Simulation summary

| formula | symmetry | system | functional | minimum Be–Se interatomic distance in charge state 0 [angstrom] | Be displacement from the ideal lattice site, charge state 0 [angstrom] |
|---|---|---|---|---|---|
| MgZn₇Se₈ | F-43m | Be(Mg), atomically ordered alloy | hybrid DFT (HSE06) | 2.27 | 0.01 |